Calculated properties

1. bare W(110) versus amorphous SiO2 with 4.1 OH per nm², initial uptake of (cyclopentadienyl)tris(dimethylamido)hafnium after the inhibitor acetylacetone (enol) (100 Pa; a full layer wherever it stays), precursor at 10 Pa: transition-state theory on rev-vdW-DF2//r2SCAN+rVV10 (no better than guessing on published processes) (remark: this method missed its lab check on sticking probabilities; first steps on ideal surfaces, not a film's selectivity; one patch of a glass that a learned potential made; the slab has a lower form; this approach missed its lab check on selectivity; uptake on W(110) may be too low) log10 of the uptake rate on W(110) over that on SiO2 (150 °C) -30.3, log10 of the uptake rate on W(110) over that on SiO2 (250 °C) -26.6, log10 of the uptake rate on W(110) over that on SiO2 (350 °C) -24.0